DFT results

We ran r2SCAN on LiNiSi₂O₆ [C2/c] and found that its calculated direct gap E_g^dir is 0.38 eV.